DFT results

TM run on ScInGaN3 (P3m1), uniaxial [0001] strain of +1.5% finished: V/N = 11 A^3/atom
EAM (force field) run on TaTi2Mo9 (Immm) finished: polycrystalline transverse sound velocity = 3.238 km s⁻¹, Debye temperature (elastic) = 426.8 K
HISS+SOC run on Sr3Bi2O8 (R-3m) finished: lowest zone-center optical phonon frequency (negative if imaginary) = -116.6 cm-1
r2SCAN+rVV10 run on HfTe2 (P6_3mc) finished: formation enthalpy = -1.0 eV per atom
optB86b-vdW run on CaCuPtSi2 (I-4m2) finished: V/N = 17 A^3/atom
r2SCAN meta-GGA run on SrThCl6 (R-3), [11-20]–[0001] shear strain: +2.25% finished: lowest zone-center optical phonon frequency (negative if imaginary) = 51.08 cm-1, mean clamped-ion dielectric constant = 2.764, static refractive index n(0) averaged over directions = 1.663
DFT (PBEsol) run on Sr3V2O8 (R-3m), biaxially strained by -3% in the (10-10) plane finished: lowest zone-center optical phonon frequency (negative if imaginary) = -81.66 cm-1, mean clamped-ion dielectric constant = 3.966, static refractive index n(0) averaged over directions = 1.991
r2SCAN meta-GGA run on Li2AcBSe3S (Cm) finished: V/N = 21 A^3/atom
HSE06+D3(BJ) run on CaThI2Br4 (C2) finished: arithmetic mean of the Voigt and Reuss shear moduli = 10.30 GPa, Young's modulus E in the Hill approximation = 25.90 GPa, highest phonon frequency at q = 0 for the cell used in the calculation = 215.3 cm-1, mixing enthalpy with respect to C2/m CaThI6 and C2/m CaThBr6 = -1.155 meV per atom, ν_VRH = 0.257
DFT (PBEsol) run on Ir2Cd3 (P-3m1), lattice fixed to that of Ir2In3 finished: theoretical energy band gap = 0.0 eV
r2SCAN+D4 run on BaCa2SiO5 (P-42m) (remark: doubtful: the cell and its end members may not have kept one structure) finished: mixing enthalpy with respect to P-43m Ba3SiO5 and P-43m Ca3SiO5 = 72.52 meV per atom
HSE06 hybrid DFT run on MgPtIn (F-43m) finished: V/N = 21 A^3/atom
MS-PBEl run on Sr2FeAgO6 (R-3) finished: theoretical energy band gap = 0.0 eV
r2SCAN meta-GGA run on LiIBr2 (P63/mmc) (remark: doubtful) finished: static dielectric constant = 14
PET-MAD-S 1.6 (machine-learned potential) run on CsNaAg2Se2 (P-3m1) finished: compression modulus = 31 GPa
r2SCAN+SOC run on CsNdO2 (R-3m), at a pressure of 8 GPa finished: net spin moment = 0.7 μ_B/atom
DFT-LDA run on Y2PtCd (Fm-3m) finished: lowest zone-center optical phonon frequency (negative if imaginary) = 37.17 cm-1
AM05 run on TaAu3 (Pmmn) (remark: doubtful: it includes the strain energy of another functional's geometry) finished: formation enthalpy = -0.1 eV per atom
HSE06 hybrid DFT run on MgNbCu4 (F-43m) finished: theoretical energy band gap = 0.0 eV
PET-OMat-S+D3(BJ) (machine-learned potential) run on In3GaB2P6 (P3m1) finished: formation enthalpy = 0.0 eV per atom
PBEsol+DMFT run on Cs2SrMnBr6 (Fm-3m) finished: largest screened d-shell local moment in the paramagnetic phase = 4.876 μ_B, largest instantaneous d-electron local moment = 4.888 μ_B
HSE06 hybrid DFT run on NiAg5 (Cmmm) finished: density of states within about 0.2 eV of the Fermi energy = 0.285 states/eV per atom
DFT (PBEsol) run on CsAlH4 (F-43m) (remark: without LO-TO splitting) finished: highest optical phonon frequency at Γ = 1730 cm-1
r2SCAN meta-GGA run on LaCo4Al (Cmmm) finished: V/N = 16 A^3/atom
DFT-LDA run on TaCuSn (P6_3/mmc) finished: V/N = 16 A^3/atom
r2SCAN meta-GGA run on TeSeO6 (Pnn2) finished: static dielectric constant = 11
DFT (PBEsol) run on KGeH3 (R3m) (remark: without LO-TO splitting) finished: highest optical phonon frequency at Γ = 1592 cm-1
HSE06 hybrid DFT run on NaGeCl3 (R3c), +2.25% equibiaxial strain in (0001), other strain components zero finished: theoretical energy band gap = 5.0 eV
r2SCAN meta-GGA run on BaSrCd2F8 (Cm) finished: V/N = 16 A^3/atom
DFT (PBEsol) run on Y2S2Te (P-3m1) finished: C13 = 48.99 GPa, C33 = 96.15 GPa, C44 = 39.75 GPa, ν_VRH = 0.333, polycrystalline longitudinal elastic wave velocity vl = 4.564 km s⁻¹, polycrystalline transverse sound velocity = 2.285 km s⁻¹
r2SCAN meta-GGA run on K3H2F (Immm), at 1.5 GPa finished: V/N = 20 A^3/atom
SevenNet-0 (machine-learned potential) run on PdNiCuSn (I-4m2) finished: V/N = 15 A^3/atom